First-principles data

Crystal & Space group & System & Theory & Result \\
\hline
Br2 Cl2 Cs2 Pt1 & No. 25 & (001) biaxial strain, ε$_∥$ = -3%, ε$_⊥$ = 0 & HISS & lowest zone-center optical phonon frequency (negative if imaginary) 52.38 cm⁻¹ \\
Ge1 O4 Si1 & No. 109 & - & evGW@r²SCAN & calculated minimum direct band gap 6.715 eV \\
VPt & P4/mmm & +1.5% biaxial strain in the (100) plane & HSE06 & DOS near E$_F$ (about ±0.2 eV) 0.434 states/eV per atom; mean Fermi velocity ⟨v$_F$⟩ 6.896 10⁵ m/s; total energy per atom referenced to zero strain 12.39 meV/atom; average in-plane stress (tensile positive) 9.344 GPa \\
Cu1 Ir1 Ti4 & No. 123 & - & r²SCAN+SOC & E$_{form}$ -0.44 eV/atom \\